DFT results

crystal & space group & case & method & remark & result \\
\hline
rhombohedral CaHgO2 & No. 166 & - & DD-RSH-CAM with spin-orbit coupling & - & calculated E_gap 5.1 eV \\
tetragonal Zn2PI & No. 122 & (211) face & r2SCAN & - & specific surface energy 0.5 J m⁻² \\
Cd5Se4S & P3m1 & - & HSE06 & - & calculated lowest direct bandgap 1.57 eV \\
tetragonal ThSbTe & No. 129 & - & anisotropic Eliashberg theory in r2SCAN & - & superconducting transition temperature from anisotropic Eliashberg theory with the r2SCAN functional 0.1 K \\
trigonal BiIn2Te3 & No. 164 & - & r2SCAN+rVV10 & - & a-axis plasma frequency 4.08 eV; b-axis plasma energy ħω_p 4.08 eV; intraband plasma frequency for c-axis polarisation 4.20 eV; largest plasma energy ħω_p along any direction 4.20 eV \\
orthorhombic Mg3Te2Se & No. 36 & - & r2SCAN+rVV10 & - & volume 31 Å³ per atom \\
Pb2Ti3O8 & C2/m & - & derived from perturbation theory for the dielectric response (r2SCAN) & - & largest principal refractive index 2.44; largest principal Born effective charge of Ti 8.19 e \\
hexagonal neodymium gallate (NdGaO3) & No. 185 & - & r2SCAN & 4f moments left out & magnetization M 0.0 μB/atom \\